DFT results

formula, case, theory, remark, TS imaginary frequency (lower bound) [1/cm]
a-SiO2 (4.1 OH/nm²), "reaction O-H* + O-Sn(iPr)(NMe2)2* → (O)2Sn(iPr)(NMe2)* + HNMe2 (later ligand exchange; following O-H* + Sn(iPr)(NMe2)3 → O-Sn(iPr)(NMe2)2* + HNMe2; the grafted Sn is bonded to one O of the surface), A_cell = 1.45 nm²", r2SCAN+rVV10, one patch of a glass that a learned potential made; so low a frequency is only rough, 42